tantalum disilicide in P6₂22, no. 180, Ta-rich by 0.2 at.% / r²SCAN + dilute-defect thermodynamics (remark: this method missed its lab check on diffusion in compounds; a lower path may exist) / apparent activation energy for diffusion parallel to c by the Ta vacancy mechanism at 300 °C, formation and migration energies combined: 9.49 eV / effective activation energy for diffusion along c via the Si antisite-vacancy pair at 300 °C (formation + migration): 14.54 eV / Q_eff for c-axis diffusion via divacancies at 300 °C, E_f + E_m: 7.90 eV / E_a,eff for Ta_i-mediated diffusion along [001] at 300 °C (formation + migration): 5.86 eV
tantalum trialuminide in I4/mmm, no. 139, D0_22 structure, 0.2 at.% excess Al / r²SCAN + dilute-defect thermodynamics (remark: this method missed its lab check on diffusion in compounds; a lower path may exist) / Q_eff for basal-plane diffusion via Ta vacancies at 300 °C, E_f + E_m: 4.50 eV / Q_eff for basal-plane diffusion via divacancies at 300 °C, E_f + E_m: 4.56 eV